DFT results

| formula | symmetry | theory | electron DOS mass mde [m₀] | effective density of states at the conduction band edge at 300 K [per cm³] | energy of the next conduction band above the lowest one [eV] | valence-band density-of-states effective mass [m₀] | VB effective density of states at 300 K [per cm³] | energy offset between the first and second valence bands [eV] |
|---|---|---|---|---|---|---|---|---|
| Fr3PdF5 | P4/mbm | r2SCAN | 35 | 5.2e+21 | 0.00 | 39 | 6e+21 | 0.00 |